First-principles data

* HgScInSnS6 (space group I41md): r2SCAN+rVV10 density 4.76 g/cm^3, decomposition energy (negative if stable) 42 meV per atom, atomization energy per atom 3.88 eV per atom
* Cd2InGaGe2N6 (space group I-42d): r2SCAN meta-GGA density 6.73 g/cm^3, decomposition energy (negative if stable) 26 meV per atom, atomization energy per atom 3.83 eV per atom
* Sc2HfTiIr4 (space group Immm): r2SCAN meta-GGA density 13.77 g/cm^3, atomization energy per atom 6.97 eV per atom, density of states at the Fermi level 0.45 per eV per atom
* CdBeSiTe4 (space group I-4): r2SCAN+rVV10 density 5.26 g/cm^3, decomposition energy (negative if stable) 20 meV per atom, atomization energy per atom 3.16 eV per atom
* CsGaC9Te2 (space group Fmmm): r2SCAN+rVV10 density 3.84 g/cm^3, atomization energy per atom 6.25 eV per atom, density of states at the Fermi level 0.019 per eV per atom
* Tl(OH)2F (space group C2): r2SCAN+rVV10 density 6.81 g/cm^3, atomization energy per atom 3.42 eV per atom
* InAlO3 (space group R32): r2SCAN meta-GGA density 5.99 g/cm^3, decomposition energy (negative if stable) 106 meV per atom, atomization energy per atom 5.37 eV per atom
* Ta8Os3Ir5Be3Al3Sn5 (space group R3m): r2SCAN meta-GGA density 13.11 g/cm^3, decomposition energy (negative if stable) 164 meV per atom, atomization energy per atom 6.44 eV per atom
* stannite-type Ag2ZnGeSe4: r2SCAN+rVV10 density 5.69 g/cm^3, decomposition energy (negative if stable) 38 meV per atom, atomization energy per atom 3.20 eV per atom
* Ba3SbTe (space group P3m1): r2SCAN+rVV10 density 4.36 g/cm^3, decomposition energy (negative if stable) 157 meV per atom, atomization energy per atom 3.77 eV per atom
* Pt4Cu3Sb (space group I4/mmm): r2SCAN meta-GGA density 15.64 g/cm^3, decomposition energy (negative if stable) 24 meV per atom, atomization energy per atom 4.83 eV per atom, density of states at the Fermi level 0.31 per eV per atom
* ZrTa2C3 (space group Immm): r2SCAN meta-GGA density 11.60 g/cm^3, decomposition energy (negative if stable) 11 meV per atom, atomization energy per atom 8.22 eV per atom, density of states at the Fermi level 0.27 per eV per atom